Calculations on rhombohedral Ca4 Pd2 Rh1 (R3̄m) with r2SCAN yield a resistivity times mean free path along worst axis of 35.8 ×10⁻¹⁶ Ω m². With r2SCAN, we obtain for HfPd6Au (P4/mmm) a states at the Fermi level of 0.57 per eV per atom. Calculations on monoclinic B1 K2 Li1 O8 P2 (P2₁/c) with r2SCAN yield a volume of 13 Å³ per atom. Calculations on monoclinic As4 Ca2 Ti1 Zr1 (P2/m) with r2SCAN yield a mean interband ε2 from 800 to 2500 nm of 16.